DFT results

crystal	space group	case	method	remark	result
gaseous AlH3(OH2)	-	name: aquatrihydridoaluminium	CCSD(T)//ωB97X-D3(BJ)	not checked against measurements	vertical ionisation energy (VIE) 10.36 eV; IE_ad 9.10 eV
V_O + 2 H near the a-Al2O3/a-InGa3Zn2O8 interface	-	0.3 Å from interface 1 on the amorphous InGa3Zn2O8 side	TASK	one site in one model; shallow levels aren't counted; the passivant doesn't stay bonded at the defect; a nearby site is lower; a lower state of another sort isn't counted; includes a wider rearrangement of the stack; its depth differs with its charge	lowest-formation-energy charge state with the Fermi level at the valence band edge of amorphous InGa3Zn2O8 4 e; stable charge state at the CBM of amorphous InGa3Zn2O8 0.00 e
CH3Cl/NiAl(110) with mixed Al/Ni termination	-	-	detailed balance with unit sticking on r²SCAN+rVV10//rev-vdW-DF2	the same calculation in rev-vdW-DF2 missed its lab check on binding energies	log10 k_des (s⁻¹) at 200 °C 11.2; log10 k_des (s⁻¹) at 300 °C 11.7; log10 k_des (s⁻¹) at 400 °C 12.0
one Ru adatom on the Mo(110) surface biaxially compressed by 1.5%	-	-	r²SCAN+rVV10	this method missed its lab check on metal adatoms	adsorption energy relative to the free atom (negative = bound) -6.196 eV
interstitial H near the interface of Si3N4 on the polar faces of Al0.25Ga0.75N	-	5.4 Å into the amorphous Si3N4 from interface 2, the N face, (000-1), of Al0.25Ga0.75N against Si3N4, bonded to 1 N at charge +1, bonded to 1 Si at charge -1	HISS	one site in one model; not converged with the cell's size; the same calculation in HSE06 missed its lab check	energy of the +1/-1 transition level relative to the valence-band edge of Al0.25Ga0.75N 3.77 eV
cleavage of the Si–H bond in the SiGe cluster model Si(GeH3)F2–H by HF in aqueous solution	-	1 M etchant, 3 more waters treated explicitly, associative channel	PBE0-D3(BJ)/SMD//B3LYP-D4	this method missed its lab check; in ωB97M-V/SMD it lies below a neighboring minimum, so is no barrier from that side	Gibbs free energy of the first transition state (Si-F bond formation and H transfer) relative to the separated reactants at 25 °C 27.2 kJ mol⁻¹
Si3N4 on Si(111)	-	N atom (bonded to 2 Si at 1.65 to 1.67 Å with an angle of 120°; 0.0 Å from the defect's centre; 0.8 Å into the amorphous Si3N4 from the interface) at an N dangling bond (backed by two Si) (charge -1; 0.8 Å into the amorphous Si3N4 from the interface) in a stack	PBEsol ΔSCF on HSE06 geometries	atoms' shifts narrowly missed their lab check; one small model of the interface	core-level shift (CLS) of N 1s from its mean binding energy inside the pristine (defect-free) amorphous Si3N4 -2.68 eV; initial-state term of the N 1s XPS chemical shift, measured from the mean peak position within the amorphous Si3N4 layer of the model without the defect -1.83 eV; final-state term in ΔEB(N 1s), taking the interior mean of the defect-free amorphous Si3N4 as zero -0.85 eV
interstitial H near the interface of SiO2 on Si(001) under 1.5% biaxial compression	-	Δz = 8.3 Å into Si from interface 1, 2 Si bonded in the +1 state, 1 Si in the -1 state	DFT (r2SCAN)	one site in one model; a metastable level in HSE06; the same calculation in HSE06 missed its lab check	thermodynamic transition level ε(+1/0) relative to the Si valence band maximum 0.49 eV; thermodynamic transition level ε(0/-1) relative to the Si valence band maximum 0.40 eV
gaseous OsCl	-	name: osmium monochloride	ωB97X-D3(BJ)	-	Os Hirshfeld charge 0.12 e; Cl Hirshfeld charge -0.12 e; integrated spin density on the Os atom (Hirshfeld partitioning) 2.79; integrated spin density on the Cl atom (Hirshfeld partitioning) 0.21
diamond cubic Si	Fd-3m	vanadium (V, which isn't a vacancy) on Si's site	DD-RSH-CAM	not converged with the cell's size; less sure for a partly filled d or f shell; a charge may not be stable; this method missed its lab check	(+1/0) level relative to the valence band maximum 0.00 eV; (+1/0) level's depth below the conduction band minimum 1.08 eV
gaseous PH2I	-	-	PBE0-D3(BJ)	-	d_P-H (central atom-ligand bond) 1.420 Å; d_P-I (central atom-ligand bond) 2.447 Å; intrinsic atomic orbital partial charge on the central phosphorus 0.08 e; Bader charge of the central P atom 1.19 e
the reaction Rh(Me-amd)(CO)* → Rh(CO)* + Me-amd* on Al/Rh-terminated RhAl(110)	-	Me-amd: N,N'-dimethylacetamidinate	rev-vdW-DF2	this method puts whole depositions too far uphill	energy of reaction with all species adsorbed separately 0.37 eV
GaP	-	interstitial Mg, charge state +2, free-carrier scattering neglected, defect concentration 1 × 10²⁰ cm⁻³	PBEsol (partly with r²SCAN force constants) + T-matrix and Boltzmann transport	the same calculation in r2SCAN missed its lab check on dopants that give free carriers; the defect's scattering is probably a little low	κ_lat at 300 K with boundary scattering (L = 20 nm) 6.01 W/m·K; κ_lat at 300 K with boundary scattering (L = 100 nm) 13.1 W/m·K; κ_lat at 300 K with boundary scattering (L = 1000 nm) 29.9 W/m·K
zinc blende SiGe	-	interstitial C, ordered alloy, ground-state structure in each charge state	hybrid DFT (HSE06)	not checked against measurements	lowest principal value of the force dipole tensor at defect charge q = +1, Fermi level at the top of the valence band (positive when it dilates the crystal) -4.3 eV; intermediate principal value of the elastic dipole tensor (positive = expansive) for charge state +1, Fermi level at the VBM 6.9 eV; largest elastic dipole eigenvalue at charge +1, Fermi energy at the valence-band maximum (positive if the lattice expands) 14.7 eV
GaN (wurtzite), Mg content 16.7% and Zr content 16.7% of cation sites	-	(0001) film, in-plane biaxial strain -2%, a single quasi-random Ga32Mg8Zr8N48 configuration	r²SCAN+rVV10	not checked against measurements	open-circuit longitudinal sound velocity along the c axis 7.40 km/s
bare W(110)	-	methoxo(methyl)bis(methylcyclopentadienyl)hafnium adsorbed on a full inhibitor layer of butanal (bound by butanal → C4H7O* + ½ H2; 4.0 per nm²), 1.48 nm² cell, gas at 10 Pa	transition-state theory on rev-vdW-DF2//r²SCAN+rVV10	not checked against measurements; with estimated vibrations	log10(equilibrium coverage) of the molecularly adsorbed species at 250 °C, as a fraction of sites and with reactions neglected -9.8
bare β-Ga2O3(010)	-	ligand transfer O* + NbF5 → O-NbF4* + F*, which hands F to a top Ga atom (originally bonded to 3 O), 1.37 nm² cell	HSE06-D3(BJ)//r²SCAN+rVV10	not checked against measurements; a ligand has nearly transferred in the adsorbed state; the surface is metastable, as it has a lower form	adsorption energy before reaction (negative if bound) -3.48 eV
HfRhGe	P-62m	r2SCAN structure	LAK + Boltzmann transport with a constant mean free path	the same calculation in r2SCAN missed its lab check	effective carrier density derived from the magnitude of the averaged Hall coefficient at 295 K 1.49 ×10²² cm⁻³; Hall mobility per nanometre of carrier mean free path (T = 295 K) 2.13 cm²/(V s)
amorphous multicomponent oxide with In, Ga and Zn cations in a mole ratio of 3:1:2	-	O atom (neighbours Zn at 2.01 Å (which has 4 O), Zn at 2.04 Å (4 O), In at 2.12 Å (5 O), In at 2.26 Å (6 O); H at 2.17 Å; 2.17 Å from the defect) at interstitial H (charge 0; as H on metal; nearest metals Zn at 1.8 Å, In at 2.3 Å, In at 2.8 Å, Zn at 3.0 Å and Ga at 3.1 Å)	HSE06 on r²SCAN geometries	a learned potential made the glass; the structure isn't a minimum in HSE06; this form is never the stable one in HSE06	contact hyperfine parameter for O-17 -57.0 MHz; principal ¹⁷O hyperfine coupling constant of smallest magnitude -28.0 MHz; intermediate-magnitude ¹⁷O A-tensor principal component -29.0 MHz; ¹⁷O hyperfine principal value (largest in magnitude) -113 MHz
indium gallium oxide (amorphous, 3 In per 1 Ga)	-	O atom (bonded to 4 In at 2.13 to 2.18 Å), quenched, defect-free, sample ID 1	DFT (r2SCAN)	such values missed their lab check; a learned potential made the glass; the sign means little, as η is near 1	¹⁷O QCC (C_Q) -2.06 MHz; quadrupolar asymmetry 0.92
alpha-Al2O3	R-3c, no. 167	Ga-on-Al substitution, total spin moment of 1 μB in the +1 charge state and 0 μB in the 0 charge state	HISS	such barriers missed their lab check, and real ones can be far lower	height of the crossing point above the initial-state minimum in the configuration coordinate diagram, hole capture at q = 0 0.15 eV
amorphous InGaZnO4 with 6.9 OH per nm²	-	Zn atom (bonded to 2 C, and to O of the surface) of intact adsorbed ZnMe2, coverage 0.86 per nm²	r²SCAN ΔSCF on r²SCAN+rVV10 geometries	its lab check passed, but had no case like this; one small patch, and a learned potential made the glass; the surface is metastable, as it has a lower form	Zn 2p3/2 binding energy shift relative to the substrate peak 0.66 eV; initial-state contribution to the substrate-referenced zinc 2p3/2 binding-energy shift 0.76 eV; final-state (screening) contribution to the Zn 2p3/2 binding energy shift from the substrate line -0.10 eV
diamond (C)	-	Al-H pair (Al_C–H_i), q = 0, point group Cs	RPBE at r²SCAN's lattice	-	d(H–C) at the defect 1.121 Å
Al,Sc-codoped polar orthorhombic (Pca2_1) Hf0.5Zr0.5O2 with Al on 6.25% and Sc on 6.25% of the cation sites and compensating vacancies on 3.12% of the O sites	-	fully relaxed, one Hf14Zr14Al2Sc2O62 SQS, uniform shift-across (SA) switching path through Pbcm, O passing through the cation planes	r²SCAN+rVV10	this method missed its lab check; a more distorted form of the stress-free polar phase is lower; real films switch at far lower fields	intrinsic switching field from the maximum slope of the energy path, forward 15.2 MV/cm; homogeneous-switching coercive field from the path's steepest slope, backward 14.8 MV/cm